First-principles data

We ran GGA-PBEsol on Co2Ni2AlSn (Pmc21, #26) (using the Co2Ni2SnSi cell parameters) and found that its net moment is 0.29 μB/atom.
When ZrTiMoCo (P4mm, #99) is calculated with DFT-LDA, the net moment is 0.00 μB/atom.